First-principles data

ScMnCo (Imma); PET-OMat-S (machine-learned potential) (remark: not the ground state); min. optical phonon freq. at Γ (imag. as negative): 130.3 cm^-1
ordered Ta0.5Nb0.5Te4 (P422); PET-MAD-S 1.6 (machine-learned potential); min. optical phonon freq. at Γ (imag. as negative): 61.64 cm^-1
alpha-GeTe (R3m), +0.75% biaxial strain in the (0001) plane; PET-OMat-S (machine-learned potential); min. optical phonon freq. at Γ (imag. as negative): 92.14 cm^-1
Ga2AlAs2Sb (P3m1); PET-MAD-S 1.6 (machine-learned potential); min. optical phonon freq. at Γ (imag. as negative): 52.29 cm^-1
B3 AlSb, uniaxial strain ∥ [110]: +0.8%; PBE; min. optical phonon freq. at Γ (imag. as negative): 302.7 cm^-1
Sn2GeSi3N8 (Pm); SevenNet-0 (machine-learned potential); min. optical phonon freq. at Γ (imag. as negative): 82.76 cm^-1
MgZn4O5 (P63mc); rigid-ion Morse (force field); min. optical phonon freq. at Γ (imag. as negative): 33.93 cm^-1
KNaBiNbO6 (Pmmm); SevenNet-l3i5 (machine-learned potential); min. optical phonon freq. at Γ (imag. as negative): -218.9 cm^-1